HSE06 + spin-orbit coupling predicts that holes in Mg3N2 (space group Ia-3) has a Seebeck coefficient α for a doping density of 1e+18/cm³ at 900 K of 875 μV/K, a Seebeck coefficient α for a doping density of 1e+19/cm³ at 900 K of 676 μV/K, a Seebeck coefficient α for a doping density of 1e+20/cm³ at 900 K of 478 μV/K and a Seebeck coefficient α for a doping density of 1e+21/cm³ at 900 K of 280 μV/K.